Simulation summary

| Formula | Symmetry | Case | Functional | Remark | Result | measured |
|---|---|---|---|---|---|---|
| Mg1 O2 Zn1 | R3m | -1% equibiaxial strain in (10-10) | DFT (PBE) | - | frequency of the lowest Γ-point optical mode (negative values denote imaginary frequencies) 115.8 1/cm; direction-averaged optical dielectric constant 3.822; zero-frequency electronic refractive index (directional average) 1.955 | - |
| δ-TiH₂ | Fm-3m | - | MACE-MPA-0 (machine-learned potential) | - | frequency of the lowest Γ-point optical mode (negative values denote imaginary frequencies) 1049 1/cm | - |
| Ba1 Ge1 Ni2 Sn1 | I4mm | under uniaxial strain of +2% in the [110] direction | AM05 | - | D(E) averaged from about 0.2 eV below to about 0.2 eV above E_F 0.672 states/eV per atom | - |
| cubic perovskite BaZrO₃ | - | under 4.5 GPa pressure | DFT (PBE) | doubtful | low-frequency dielectric constant 63.7 | BaZrO3 (perovskite, Pm-3m) at ambient pressure: static permittivity 43 (298 K) |